Calculated properties

PBE0-D3(BJ)/SMD//B3LYP-D4 run on HF-mediated Si–N bond cleavage in the Si(NH2)F2-N(SiH3)2 cluster model of SiN_x in water, 3 added explicit waters, c(etchant) = 1 mol/L, along the associative path (remark: this method missed its lab check) finished: complexation free energy at 25 °C (reactant complex minus separated reactants) = 24.5 kJ mol⁻¹, ΔG‡(TS1) relative to separated reactants (Si–F formation + 4 H transfers, 25 °C) = 39.7 kJ mol⁻¹, relative free energy ΔG of the adduct IM1 at 25 °C (separated reactants taken as zero) = -31.0 kJ mol⁻¹, Gibbs energy of the Si–O bond-forming transition state (TS2) at 25 °C measured from the reactants at infinite separation = -15.6 kJ mol⁻¹, G_rel of intermediate 2 (adduct, 25 °C, reference: reactants at infinite separation) = -35.0 kJ mol⁻¹, ΔG‡ of TS3 (step with 3 H transfers) with respect to the separated reactants at 25 °C = -7.0 kJ mol⁻¹